DFT results

According to HSE03, the (1 0 0) facet of HfTi4MoN6 (hafnium titanium molybdenum nitride) [C2/m, no. 12] (d_slab = 13.6 Å) has a theoretical band gap of 0.00 eV. According to DFT-PBEsol, the (0 1 0) facet of CaBiO3 (calcium bismuth oxide) [P2_1/c, no. 14] (d_slab = 12.0 Å) has an ionization potential of 5.52 eV. According to DFT-r2SCAN, a Mo substitutional on In (Mo(In)) (6-fold site) in Pt2In3 intermetallic [P-3m1, no. 164] (1/18 substitution) has a density of states within about 0.4 eV of the Fermi level of 0.292 states/eV per atom, a spin polarisation near the Fermi level of 11.42 %, a net spin moment of the cell of 3.122 μB and a largest spin moment on one atom of 2.482 μB. According to DFT-r2SCAN, a neutral Zr antisite on the Fe site (Zr(Fe)) in Zr2FeAl3 intermetallic [R-3m, no. 166] (supercell size: 24 atoms) has a largest shift of a host atom of 0.135 Å. According to DFT-PBEsol, In5As2Sb3 [Imm2] has a bulk modulus of 47 GPa. At the TASK level, the (1 0 0) facet of Cs2MgSnTe4 (cesium magnesium tin telluride) [I-42m, no. 121] (d_slab = 4.5 Å) shows an ionization potential of 5.38 eV. At the r²SCAN+rVV10 level, a Hf substitutional on Zr (Hf(Zr)) (8-fold site) in Co2Zr3Si4 (cobalt zirconium silicide) [C2/m, no. 12] (11.1% Hf substitution) shows a density of states within about 0.4 eV of the Fermi level of 0.561 states/eV per atom. At the DFT-PBEsol level, Ba2AuN (barium gold nitride) [R3m, no. 160] shows a volume of 26.7 Å³ per atom. At the vdW-DF2 level, the (0 0 1) facet of PtSTe [P2_1/m, no. 11] (d_slab = 13.4 Å) (remark: doubtful: it includes the strain energy of another functional's geometry) shows a surface energy of 0.40 J/m². At the DFT-r2SCAN level, the (1 1 0) facet of Li2MgIn intermetallic [Fm-3m, no. 225] (d_slab = 9.4 Å) shows a density of states within about 0.2 eV of the Fermi level of 0.425 states/eV per atom. According to r²SCAN+D4, an Au substitutional on Zn (Au(Zn)) in Na2CaZn2O4 (sodium calcium zinc oxide) [C2/m, no. 12] (1/6 substitution) has a net spin moment of the cell of 1 μB and a largest spin moment on one atom of 0.217 μB. At the DFT-HSE06 level, ordered Al0.625In0.25Ga0.125Sb0.5As0.5 [P1, no. 1] shows an energy of mixing from Al5Ga3Sb4As4 and Al5In3Sb4As4 in the Cm structure of 3.352 meV/atom.